Crystal & Symmetry & Case & Method & Remark & Result \\
\hline
(001) Al1 Ta6 W5 surface & Immm, No. 71 & 6.8 Å slab & DFT-PBEsol & - & electronic density of states near the Fermi level (within about 0.2 eV) 0.933 states/eV per atom \\
Au2Cu13 & P-1 & (001) surface, 11.0 Å film & AM05 & - & electronic density of states near the Fermi level (within about 0.2 eV) 0.315 states/eV per atom \\
(10-10) Al2 Ga3 Y1 surface & P-3m1, No. 164 & 3.9 Å slab & DFT-HSE06 & doubtful & electronic density of states near the Fermi level (within about 0.2 eV) 0.315 states/eV per atom \\
Hf2CuGa2 & P4/mbm & (100) surface, 12.7 Å film & DFT-HSE06 & - & electronic density of states near the Fermi level (within about 0.2 eV) 0.286 states/eV per atom \\
NbCo4Al5 & P4/mmm & (110) surface, 8.0 Å film & MS1 & - & electronic density of states near the Fermi level (within about 0.2 eV) 0.655 states/eV per atom \\
Ag3Al & C2/c & (001) surface, 4.7 Å film & DFT-HSE06 & - & electronic density of states near the Fermi level (within about 0.2 eV) 0.351 states/eV per atom \\
Ni3AgSn2Sb & Cm & (010) surface, 10.3 Å film & DFT-HSE06 & - & electronic density of states near the Fermi level (within about 0.2 eV) 0.397 states/eV per atom \\
Ba2 Zn1 & I4/mmm, No. 139 & - & DFT (LDA) & - & electronic density of states near the Fermi level (within about 0.2 eV) 0.883 states/eV per atom; avg. Fermi velocity v_F 4.618 10⁵ m/s \\
Al2 Mo3 Ti3 & R32, No. 155 & - & HISS & - & electronic density of states near the Fermi level (within about 0.2 eV) 0.578 states/eV per atom \\
Pt1 Se6 Ta2 & C2/m, No. 12 & two-dimensional (2D) nanosheet, 2 layers thick & r2SCAN+D3(BJ) & - & electronic density of states near the Fermi level (within about 0.2 eV) 0.153 states/eV per atom \\
Ca2RhZn3 & - & (10-10) film, about 9 Å thick (on the ordered crystal's own axes), with Y for the outermost Ca & optB88-vdW & - & electronic density of states near the Fermi level (within about 0.2 eV) 0.698 states/eV per atom \\
Ir2 Mg1 Ti2 & - & slab model of the (101) surface, thickness ≈ 11 Å, indices referred to the ordered cell, Rh substituted for the outermost Ir & DFT (LDA) & - & electronic density of states near the Fermi level (within about 0.2 eV) 0.785 states/eV per atom \\
Ta5Nb2 & - & (101) film, about 10 Å thick ({710} on the underlying cubic axes), with W for the outermost Ta & TM & - & electronic density of states near the Fermi level (within about 0.2 eV) 1.038 states/eV per atom \\
Hf2ZrIn3 & - & (010) film, about 13 Å thick ({110} on the underlying tetragonal axes), with Cd for the outermost In & rMS-RPBEl & - & electronic density of states near the Fermi level (within about 0.2 eV) 0.857 states/eV per atom \\
Mo1 Ta7 & I4/mmm, No. 139 & - & OFR2 & - & electronic density of states near the Fermi level (within about 0.2 eV) 1.218 states/eV per atom \\
ZrPo & P63/mmc & - & HSE03 & - & electronic density of states near the Fermi level (within about 0.2 eV) 0.287 states/eV per atom \\